First-principles data

formula & symmetry & system & method & remark & result & observed \\
\hline
potassium tetratitanate & C2/m & temperature: 300 & r2SCAN+U & - & maximum directional κL at 300 K from the r2SCAN+U phonon Boltzmann transport equation 4.02 W/m·K; average κL at 300 K without isotope scattering (r2SCAN+U, phonon BTE) 2.46 W/m·K; Γ_4ph/Γ_total of heat-carrying phonons at 300 K (r2SCAN+U, BTE) 12.0 %; phonon mean free path at 50% cumulative lattice thermal conductivity at 300 K (BTE, r2SCAN+U) 5.5 nm; r2SCAN+U phonon thermal conductivity in the a direction at 300 K from Boltzmann transport theory 1.24 W/m·K; lattice thermal conductivity along the b axis at 300 K (BTE, r2SCAN+U) 4.02 W/m·K & - \\
O4 Si1 V2 & Fd-3m & temperature: 300 & r2SCAN+U & without scattering by spins & maximum directional κL at 300 K from the r2SCAN+U phonon Boltzmann transport equation 35.47 W/m·K; average κL at 300 K without isotope scattering (r2SCAN+U, phonon BTE) 35.54 W/m·K; r2SCAN+U phonon thermal conductivity in the a direction at 300 K from Boltzmann transport theory 35.47 W/m·K; lattice thermal conductivity along the b axis at 300 K (BTE, r2SCAN+U) 35.47 W/m·K; c-axis lattice thermal conductivity at 300 K from the Boltzmann transport equation with r2SCAN+U 35.47 W/m·K & - \\
Cu1 Li1 O2 & C2/m & temperature: 300 & r2SCAN+U & - & maximum directional κL at 300 K from the r2SCAN+U phonon Boltzmann transport equation 33.18 W/m·K; average κL at 300 K without isotope scattering (r2SCAN+U, phonon BTE) 15.72 W/m·K; Γ_4ph/Γ_total of heat-carrying phonons at 300 K (r2SCAN+U, BTE) 15.1 %; phonon mean free path at 50% cumulative lattice thermal conductivity at 300 K (BTE, r2SCAN+U) 15.8 nm; r2SCAN+U phonon thermal conductivity in the a direction at 300 K from Boltzmann transport theory 6.18 W/m·K; lattice thermal conductivity along the b axis at 300 K (BTE, r2SCAN+U) 33.18 W/m·K & - \\
AlVO4 & Cmcm & temperature: 300 & r2SCAN+U & - & maximum directional κL at 300 K from the r2SCAN+U phonon Boltzmann transport equation 25.47 W/m·K; average κL at 300 K without isotope scattering (r2SCAN+U, phonon BTE) 22.37 W/m·K; Γ_4ph/Γ_total of heat-carrying phonons at 300 K (r2SCAN+U, BTE) 3.2 %; phonon mean free path at 50% cumulative lattice thermal conductivity at 300 K (BTE, r2SCAN+U) 46.7 nm; r2SCAN+U phonon thermal conductivity in the a direction at 300 K from Boltzmann transport theory 25.47 W/m·K; lattice thermal conductivity along the b axis at 300 K (BTE, r2SCAN+U) 21.74 W/m·K & - \\
Li1 Mo1 O2 & R-3m & temperature: 300 & r2SCAN+U & without scattering by spins & maximum directional κL at 300 K from the r2SCAN+U phonon Boltzmann transport equation 7.99 W/m·K; average κL at 300 K without isotope scattering (r2SCAN+U, phonon BTE) 6.89 W/m·K; r2SCAN+U phonon thermal conductivity in the a direction at 300 K from Boltzmann transport theory 7.99 W/m·K; lattice thermal conductivity along the b axis at 300 K (BTE, r2SCAN+U) 7.99 W/m·K; c-axis lattice thermal conductivity at 300 K from the Boltzmann transport equation with r2SCAN+U 4.34 W/m·K & - \\
sodium cuprate(III) & Pnma & temperature: 300 & r2SCAN+U & - & maximum directional κL at 300 K from the r2SCAN+U phonon Boltzmann transport equation 33.00 W/m·K; average κL at 300 K without isotope scattering (r2SCAN+U, phonon BTE) 13.81 W/m·K; Γ_4ph/Γ_total of heat-carrying phonons at 300 K (r2SCAN+U, BTE) 12.8 %; phonon mean free path at 50% cumulative lattice thermal conductivity at 300 K (BTE, r2SCAN+U) 19.0 nm; r2SCAN+U phonon thermal conductivity in the a direction at 300 K from Boltzmann transport theory 3.64 W/m·K; lattice thermal conductivity along the b axis at 300 K (BTE, r2SCAN+U) 33.00 W/m·K & - \\
Cu3 Hf1 O11 Ta3 & Cc & temperature: 300 & r2SCAN+U & - & maximum directional κL at 300 K from the r2SCAN+U phonon Boltzmann transport equation 1.77 W/m·K; average κL at 300 K without isotope scattering (r2SCAN+U, phonon BTE) 1.54 W/m·K; Γ_4ph/Γ_total of heat-carrying phonons at 300 K (r2SCAN+U, BTE) 21.3 %; phonon mean free path at 50% cumulative lattice thermal conductivity at 300 K (BTE, r2SCAN+U) 2.1 nm; r2SCAN+U phonon thermal conductivity in the a direction at 300 K from Boltzmann transport theory 1.31 W/m·K; lattice thermal conductivity along the b axis at 300 K (BTE, r2SCAN+U) 1.52 W/m·K & - \\
Cr1 Fe2 Li1 O8 Rh2 & P43212 & temperature: 300, grain: 50 & r2SCAN+U & without scattering by spins & maximum directional κL at 300 K from the r2SCAN+U phonon Boltzmann transport equation 23.48 W/m·K; average κL at 300 K without isotope scattering (r2SCAN+U, phonon BTE) 22.61 W/m·K; r2SCAN+U phonon thermal conductivity in the a direction at 300 K from Boltzmann transport theory 22.00 W/m·K; lattice thermal conductivity along the b axis at 300 K (BTE, r2SCAN+U) 22.00 W/m·K; c-axis lattice thermal conductivity at 300 K from the Boltzmann transport equation with r2SCAN+U 23.48 W/m·K & - \\
B2 Mo1 O6 Sc1 & R-3 & temperature: 300 & r2SCAN+U & without scattering by spins & maximum directional κL at 300 K from the r2SCAN+U phonon Boltzmann transport equation 24.64 W/m·K; average κL at 300 K without isotope scattering (r2SCAN+U, phonon BTE) 23.70 W/m·K; r2SCAN+U phonon thermal conductivity in the a direction at 300 K from Boltzmann transport theory 24.64 W/m·K; lattice thermal conductivity along the b axis at 300 K (BTE, r2SCAN+U) 24.64 W/m·K; c-axis lattice thermal conductivity at 300 K from the Boltzmann transport equation with r2SCAN+U 19.07 W/m·K & - \\
MgCo(CO3)2 & R-3 & temperature: 300 & r2SCAN+U & without scattering by spins & maximum directional κL at 300 K from the r2SCAN+U phonon Boltzmann transport equation 11.01 W/m·K; average κL at 300 K without isotope scattering (r2SCAN+U, phonon BTE) 10.69 W/m·K; r2SCAN+U phonon thermal conductivity in the a direction at 300 K from Boltzmann transport theory 11.01 W/m·K; lattice thermal conductivity along the b axis at 300 K (BTE, r2SCAN+U) 11.01 W/m·K; c-axis lattice thermal conductivity at 300 K from the Boltzmann transport equation with r2SCAN+U 9.75 W/m·K & - \\
beryllium chromite & Fd-3m & temperature: 300 & r2SCAN+U & without scattering by spins & maximum directional κL at 300 K from the r2SCAN+U phonon Boltzmann transport equation 50.09 W/m·K; average κL at 300 K without isotope scattering (r2SCAN+U, phonon BTE) 51.34 W/m·K; r2SCAN+U phonon thermal conductivity in the a direction at 300 K from Boltzmann transport theory 50.09 W/m·K; lattice thermal conductivity along the b axis at 300 K (BTE, r2SCAN+U) 50.09 W/m·K; c-axis lattice thermal conductivity at 300 K from the Boltzmann transport equation with r2SCAN+U 50.09 W/m·K & - \\
monoclinic CuO & C2/c & temperature: 300, grain: 50 & r2SCAN+U & without scattering by spins & maximum directional κL at 300 K from the r2SCAN+U phonon Boltzmann transport equation 68.93 W/m·K; average κL at 300 K without isotope scattering (r2SCAN+U, phonon BTE) 55.62 W/m·K; r2SCAN+U phonon thermal conductivity in the a direction at 300 K from Boltzmann transport theory 67.61 W/m·K; lattice thermal conductivity along the b axis at 300 K (BTE, r2SCAN+U) 57.68 W/m·K; c-axis lattice thermal conductivity at 300 K from the Boltzmann transport equation with r2SCAN+U 36.49 W/m·K & thermal conductivity = 13.5 W/(m K) (298 K), thermal conductivity = 17.7 W/(m K) (ceramic, 311 K, bulk density 6.76 g/cm3) \\
Mo2Si2O7 & C2/m & temperature: 300 & r2SCAN+U & without scattering by spins & maximum directional κL at 300 K from the r2SCAN+U phonon Boltzmann transport equation 16.98 W/m·K; average κL at 300 K without isotope scattering (r2SCAN+U, phonon BTE) 15.12 W/m·K; r2SCAN+U phonon thermal conductivity in the a direction at 300 K from Boltzmann transport theory 16.86 W/m·K; lattice thermal conductivity along the b axis at 300 K (BTE, r2SCAN+U) 13.16 W/m·K; c-axis lattice thermal conductivity at 300 K from the Boltzmann transport equation with r2SCAN+U 14.75 W/m·K & - \\
BaCu2O4 & Fmmm & temperature: 300 & r2SCAN+U & - & maximum directional κL at 300 K from the r2SCAN+U phonon Boltzmann transport equation 22.01 W/m·K; average κL at 300 K without isotope scattering (r2SCAN+U, phonon BTE) 9.79 W/m·K; Γ_4ph/Γ_total of heat-carrying phonons at 300 K (r2SCAN+U, BTE) 12.0 %; phonon mean free path at 50% cumulative lattice thermal conductivity at 300 K (BTE, r2SCAN+U) 11.4 nm; r2SCAN+U phonon thermal conductivity in the a direction at 300 K from Boltzmann transport theory 4.13 W/m·K; lattice thermal conductivity along the b axis at 300 K (BTE, r2SCAN+U) 2.78 W/m·K & - \\
Mg1 Ni1 O2 & R-3m & temperature: 300 & r2SCAN+U & without scattering by spins & maximum directional κL at 300 K from the r2SCAN+U phonon Boltzmann transport equation 26.80 W/m·K; average κL at 300 K without isotope scattering (r2SCAN+U, phonon BTE) 26.66 W/m·K; r2SCAN+U phonon thermal conductivity in the a direction at 300 K from Boltzmann transport theory 26.80 W/m·K; lattice thermal conductivity along the b axis at 300 K (BTE, r2SCAN+U) 26.80 W/m·K; c-axis lattice thermal conductivity at 300 K from the Boltzmann transport equation with r2SCAN+U 21.80 W/m·K & - \\
delafossite CuRhO2 & - & temperature: 300 & r2SCAN+U & - & maximum directional κL at 300 K from the r2SCAN+U phonon Boltzmann transport equation 73.23 W/m·K; average κL at 300 K without isotope scattering (r2SCAN+U, phonon BTE) 72.17 W/m·K; Γ_4ph/Γ_total of heat-carrying phonons at 300 K (r2SCAN+U, BTE) 21.2 %; phonon mean free path at 50% cumulative lattice thermal conductivity at 300 K (BTE, r2SCAN+U) 77.3 nm; r2SCAN+U phonon thermal conductivity in the a direction at 300 K from Boltzmann transport theory 73.23 W/m·K; lattice thermal conductivity along the b axis at 300 K (BTE, r2SCAN+U) 73.23 W/m·K & - \\